Computed values

PBEsol predicts that adsorbed C* on the (0001) facet of ruthenium metal [P6$_{3}$/mmc] (one C atom for each 8.1 Å of step, bound in the fcc hollow formed by 2 terrace and 1 step-foot Ru atoms at the square-microfaceted close-packed A step, on a non-reconstructed (01-19) vicinal face whose terraces average 10.5 Å across and are bounded alternately by A and B steps) has a vertical distance above the unrelaxed step edge of -1.03 Å, a lateral position relative to the bulk-terminated step edge (lower-terrace side positive) of 3.20 Å and a shortest carbon-ruthenium distance of 1.92 Å.
PBEsol gives adsorbed Cl* on the (111) facet of copper [Fm-3m] (stepped (557) surface, unreconstructed, close-packed {100}-faceted steps, 12.4 Å terraces, Cl adsorbed every 7.6 Å along the step, coordinated to 2 step-edge Cu) a vertical distance above the unrelaxed step edge of 1.60 Å, a lateral position relative to the bulk-terminated step edge (lower-terrace side positive) of 0.63 Å and a shortest chlorine-copper distance of 2.21 Å.
PBEsol gives the Ag solute atom at the (111) surface of platinum [Fm-3m] (Ag adatom attached to the close-packed B-type step (triangular microfacet) of unreconstructed vicinal (332), terrace width 12.8 Å, one Ag per 8.3 Å of step) a vertical distance above the unrelaxed step edge of 0.02 Å, a lateral position relative to the bulk-terminated step edge (lower-terrace side positive) of 2.26 Å and a shortest silver-platinum distance of 2.67 Å.
PBEsol gives the Co solute atom at the (110) surface of molybdenum [Im-3m] (stepped (5 4 -1) surface without reconstruction, 11.5 Å terraces, steps parallel to [1-11], one first-layer Mo at the bottom of the step replaced by Co every 8.1 Å along the step) a vertical distance above the unrelaxed step edge of -2.31 Å, a lateral position relative to the bulk-terminated step edge (lower-terrace side positive) of 1.29 Å and a shortest cobalt-molybdenum distance of 2.60 Å.